PBEsol gives LuInTe2 (space group Cm) (remark: doubtful: it relaxed to a cell whose proportions differ from the given one's by over 8%) a mean atomic volume of 31 Å3/atom. MACE-MPA-0 (machine-learned potential) predicts that AuMg2Rh (space group P4/mmm, #123) has a mean atomic volume of 16 Å3/atom. PBEsol gives Ag3Pt2Sc3 (space group P-62m, #189) a mean atomic volume of 18 Å3/atom. r2SCAN+SOC gives AlLa5Zn4 (space group P4/mmm, #123) a mean atomic volume of 27 Å3/atom.